Computed values

compound; symmetry; system; functional; remark; result
Pd3Ni3GeSi2; P31m; Sb substituting for Si, 1 in 6; PBEsol; -; "lattice parameter along the a axis 6.178 Å; c-axis lattice parameter 3.535 Å; average of the 9 shortest interatomic distances from the doping site 2.615 Å; ΔV/V (per-atom volumes) 2.893 %"
W2MoGe3Si3; I4mm; (110) surface, 6.9 Å film; PBEsol; -; computed band gap 0.00 eV
trigonal HfCo2P2; P-3m1, #164; -; PBEsol+DMFT; -; "largest local d moment surviving at long times in the paramagnet 0.137 μ_B; maximum short-time (τ = 0) d-shell moment 1.379 μ_B; mass enhancement m*/m 1.233"
InAlSe3; -; As atom occupying a Se lattice site (next to 3 Al) in a sheet, 4.76% As-doped; r2SCAN; doubtful; work function 6.57 eV
orthorhombic Fe4Co; Fmmm, #69; (010) surface plane, thickness t = 7.9 Å; BEEF-vdW; -; work function 4.94 eV
triclinic AgMnInTe3; P1, #1; neutral interstitial Te, periodic cell with 36 atoms; PBEsol; -; computed occupied-unoccupied gap 0.130 eV
tetragonal ZnIn2Se4; P-42m, #111; -; PET-OMat-S (machine-learned potential); -; "C44 26.20 GPa; νH 0.273; longitudinal sound velocity vl (polycrystalline) 3.379 km s⁻¹; polycrystalline shear wave velocity 1.888 km s⁻¹; ΘD (elastic) 205.2 K"
rhombohedral YAgSSe; R-3m, #166; -; HISS; -; "computed lowest direct bandgap 2.906 eV; reciprocal of the direction-averaged inverse hole effective mass 1.056 m0"
tetragonal BaSrIn2Al2Te8; P422, #89; -; r2SCAN; -; effective mass of electrons 0.25 m0
monoclinic V5CrC4; Cm, #8; -; r2SCAN; -; computed band gap 0.00 eV
In3Al5P8; R3m; neutral P vacancy (site 6 of 8), 48-atom cell; r2SCAN; -; "average outward displacement of the defect's nearest neighbors -0.118 Å; maximum host-atom displacement Δr_max 0.479 Å"
skutterudite IrP3; Im-3; Sn substituting for P, 1 in 24; r2SCAN; -; "lattice parameter along the a axis 8.097 Å; average of the 4 shortest interatomic distances from the doping site 2.510 Å; ΔV/V (per-atom volumes) 2.024 %"
monoclinic Ga2AlB2P5; Cm, #8; (010) surface plane, thickness t = 7.1 Å; HSE06; -; surface energy per unit area 0.91 J/m^2
Hf3ZnO; Cmcm; -; vdW-DF3-opt1; -; density of states within about 0.2 eV of the Fermi energy 0.618 states/eV per atom
Hf3Ir5; Pbam; -; LAK; doubtful: it includes the strain energy of another functional's geometry; formation energy per atom -1.01 eV atom⁻¹
hexagonal Ni3InSn2; P6/mmm, #191; neutral missing Sn atom, periodic cell with 36 atoms; r²SCAN+SOC; -; density of states within about 0.4 eV of the Fermi energy 0.449 states/eV per atom